triclinic BaGa₂MoS₆ [P1, No. 1] | r2SCAN | energy of formation: -1.2 eV per atom
MgAl2Se4 [Fd-3m] | r2SCAN | volume: 22 Å³ per atom